compound & space group & theory & result \\
\hline
MgBeSi2O3N2 & P6_3/mmc, #194 & r2SCAN+rVV10 & hole self-trapping energy 1.03 eV; depth of the self-trapped hole's level 2.14 eV \\
K3SiH3S2 & I4cm, #108 & DFT (r2SCAN) & hole self-trapping energy 0.93 eV; depth of the self-trapped hole's level 2.01 eV \\
Ca2AlTaO6 & P21/c & DFT (r2SCAN) & hole self-trapping energy 0.60 eV; depth of the self-trapped hole's level 1.72 eV \\
tetragonal LiYF4 & - & DFT (r2SCAN) & hole self-trapping energy 1.79 eV; depth of the self-trapped hole's level 4.25 eV; hole hopping barrier 0.00 eV \\
Zn3B4O9 & Cmm2, #35 & DFT (r2SCAN) & hole self-trapping energy 0.57 eV; depth of the self-trapped hole's level 1.81 eV \\
coesite (SiO2) & - & DFT (r2SCAN) & hole self-trapping energy 0.60 eV; depth of the self-trapped hole's level 1.96 eV \\
Pb2HfO4 & P4_2/mbc, #135 & DFT (r2SCAN) & hole self-trapping energy 0.20 eV; depth of the self-trapped hole's level 0.93 eV \\
CdSnF6 & Pn-3, #201 & r2SCAN+rVV10 & hole self-trapping energy 1.35 eV; depth of the self-trapped hole's level 3.62 eV \\
pyrochlore Y2Hf2O7 & - & DFT (r2SCAN) & hole self-trapping energy 0.60 eV; depth of the self-trapped hole's level 1.90 eV \\
SrLaGaO4 & Cmcm, #63 & DFT (r2SCAN) & hole self-trapping energy 0.69 eV; depth of the self-trapped hole's level 2.05 eV \\
BaGeF6 & R-3m & DFT (r2SCAN) & hole self-trapping energy 1.32 eV; depth of the self-trapped hole's level 3.58 eV; hole hopping barrier 0.04 eV \\
LuCuO2 & R-3m & DFT (r2SCAN) & hole self-trapping energy 0.04 eV; depth of the self-trapped hole's level 0.52 eV \\
K2CdH4 & Pnma, #62 & DFT (r2SCAN) & hole self-trapping energy 1.27 eV; depth of the self-trapped hole's level 3.82 eV \\
Al3F11 & C2/m, #12 & DFT (r2SCAN) & hole self-trapping energy 0.89 eV; depth of the self-trapped hole's level 1.92 eV \\
CuAl(PO4)F & P-1, #2 & DFT (r2SCAN) & hole self-trapping energy 0.55 eV; depth of the self-trapped hole's level 1.26 eV \\
KAl11O17 & P6_3/mmc, #194 & DFT (r2SCAN) & hole self-trapping energy 1.13 eV; depth of the self-trapped hole's level 2.52 eV \\